Computed values

According to PBEsol+SOC, Mn2Ga3 (space group P-3m1) has a near-Fermi-level density of states (DOS, window half-width ≈ 0.2 eV) of 0.672 states/eV per atom, a maximum spin magnetic moment on a single atom of 1.692 μ_B and a maximum on-site orbital magnetic moment (absolute value) of 0.020 μ_B.

At the HSE06 level, CaPd3Si2 (space group P6/mmm) shows a near-Fermi-level density of states (DOS, window half-width ≈ 0.2 eV) of 0.342 states/eV per atom.